Computed values

Ga₆TeSe₅, neutral Se vacancy (V_Se) (site 3 of 3) in a sheet, pure-element reservoirs, 36-atom supercell / MACE-MPA-0 (machine-learned potential) / formation energy: 2.7 eV
fcc gold, (001) slab, t_film = 12.5 Å / MACE-MPA-0 (machine-learned potential) / surface energy: 0.9 J/m²; vs measured: Au (fcc, Fm-3m): mean surface energy = 1.4 J/m² (solid surface tension)
Cu2TlS2 (space group I4/mmm), (101) surface, 10.7 Å film / DFT (PBEsol) / work function: 5.3 eV
tetragonal Hf₄NbC₅ (space group I4/mmm), (110) slab, t_film = 4.6 Å / DFT (PBEsol) / surface energy: 2.1 J/m²
orthorhombic CFTS (space group Fmm2), Ga incorporated on the Sn sublattice (Ga_Sn), 1 out of 4 / DFT (r2SCAN) (remark: doubtful) / net spin moment of the cell: 0.177 μB / largest spin moment on one atom: 3.212 μB
rhombohedral CoNiSi₄ (space group R-3m), Ru incorporated on the Co sublattice (Ru_Co), 1 out of 4 / DFT (PBE) / density of states within about 0.4 eV of the Fermi level: 0.231 states/eV per atom
ZrSn₂S₆, freestanding sheet / DFT (r2SCAN) / calculated widest gap near the Fermi level: 1.348 eV / calculated gap between filled and empty levels: 1.348 eV
tetragonal ordered In₀.₅Ga₀.₅N (space group P-4m2) / DFT (PBE) / elastic Debye temperature: 463.1 K